Simulation summary

alpha-GaAgO$_{2}$, Hg substitutional on Ag, Hg doping level: 7.69% by r²SCAN => cell length a 2.986 Å, lattice constant c 18.74 Å, mean distance between the dopant and its 2 nearest neighbours 2.219 Å, volumetric strain based on volume per atom 0.804 %
Ir2RhCo4Ni (P4/mmm) by r²SCAN => cell length a 3.724 Å, lattice constant c 7.145 Å
rhombohedral cesium potassium gold arsenide (Cs$_{3}$K$_{2}$AuAs$_{2}$) (R$\bar{3}$m, #166), (11$\bar{2}$0) surface plane, film thickness 6.0 Å by GGA-PBEsol (remark: doubtful: the result may have an error that comes from the set-up or the analysis) => electron affinity 1.45 eV
Nb4WMo3 (P4/mmm) by GGA-PBEsol => density of states within about 0.4 eV of the Fermi energy 0.686 states/eV per atom
monoclinic Ge$_{8}$Se$_{5}$S$_{3}$ (Cm, #8) by r²SCAN+rVV10 => enthalpy of formation -0.20 eV atom⁻¹
trigonal Pt$_{3}$Sn$_{2}$S$_{2}$Se$_{8}$ (P3m1, #156), neutral native Se interstitial, calculated in a cell of 45 atoms by r²SCAN+D3(BJ) => greatest distance moved by any host atom 0.639 Å
cubic Zr-Pd-Ni-Sn compound ZrPdNiSn (F$\bar{4}$3m, #216), neutral antisite Ni on the Sn sublattice, calculated in a cell of 32 atoms by r²SCAN => average outward relaxation of the first-neighbor shell around the defect -0.082 Å, greatest distance moved by any host atom 0.415 Å
monoclinic Pb$_{7}$Se$_{6}$Te (C2/m, #12) by GGA-PBEsol (remark: without LO-TO splitting) => highest phonon wavenumber at q = 0 (without LO–TO splitting) 134 cm^-1
trigonal rubidium lithium palladium fluoride (RbLiPdF$_{6}$) (P312, #149) by BEEF-vdW => theoretical band gap E$_{g}$ 2.47 eV
Ba-Mg compound BaMg, film, in (101) orientation,, around 12 angstroms thick, outermost barium swapped out for strontium by HSE => density of states within about 0.2 eV of the Fermi energy 0.735 states/eV per atom
antiperovskite Ca3SnO (Pm-3m) by TM => theoretical electronic gap between occupied and empty levels 0.000 eV
Ga3AlN2As2 (Cm), (010) surface, 5.3 Å film by HISS+SOC => theoretical E$_{g}$^dir 1.964 eV
tetragonal Au-Cu-Sn compound Au$_{2}$Cu$_{2}$Sn (P4/mbm, #127), neutral Au vacancy defect, 30-site supercell, all Δμ = 0 relative to the elemental phases by r²SCAN (remark: doubtful) => ΔE$_{f}$ 0.72 eV
W2RuAl5 (P4/mmm), Pb substituting for Al (next to 8 Al and 4 W), 1 in 20 by r²SCAN+SOC => density of states within about 0.4 eV of the Fermi energy 0.559 states/eV per atom
tetragonal Mg-Pt-Sn compound Mg$_{2}$PtSn (110) (P4/mmm, #123), film thickness 6.6 Å by DFT-LDA => electron work function 3.97 eV
tetragonal Au-Ag compound Au$_{2}$Ag (I4$_{1}$/amd, #141), neutral Au vacancy defect (next to 6 Ag and 6 Au), calculated in a cell of 24 atoms by GGA-PBEsol => density of states within about 0.4 eV of the Fermi energy 0.321 states/eV per atom
rhombohedral lithium scandium hafnium oxide (LiScHf$_{2}$O$_{6}$) (R3, #146) by rVV10 => theoretical widest DOS gap near the Fermi level E$_{F}$ 4.630 eV, theoretical electronic gap between occupied and empty levels 4.630 eV
monoclinic tantalum tungsten molybdenum sulfide (TaW$_{2}$MoS$_{8}$) (Cm, #8), As substitutional on S (site 1 of 8), substitution level 1/32 by HSE06+D3(BJ) (remark: doubtful: it includes the strain energy of another functional's geometry) => substitution energy 2.33 eV
cubic Cs$_{2}$PoI$_{6}$ (111) (Fm$\bar{3}$m, #225), film thickness 13.5 Å by BLYP+D3(BJ) => VBM depth below vacuum 5.22 eV
triclinic Co-Pt-Cu compound CoPt$_{2}$Cu$_{4}$ (P1, #1) by GGA-PBEsol => mean bond length at the Co site for 12-fold coordination 2.590 Å
trigonal TaSi$_{4}$C$_{5}$ (P3m1, #156) by GFN1-xTB (tight binding) => density of states within about 0.4 eV of the Fermi energy 0.269 states/eV per atom
L12 Rh$_{3}$Nb by DFT-LDA => density of states within about 0.4 eV of the Fermi energy 0.645 states/eV per atom
zirconium oxide (ZrO$_{2}$), film, in (001) orientation,, around 8 angstroms thick, outermost oxygen swapped out for sulfur by GGA-PBEsol => electron affinity 5.22 eV
weberite-type GaAg$_{2}$MgF$_{7}$, Br substitutional on F (next to 1 Ga), substitution level 1/28 by AM05 => theoretical widest DOS gap near the Fermi level E$_{F}$ 1.594 eV, theoretical electronic gap between occupied and empty levels 1.594 eV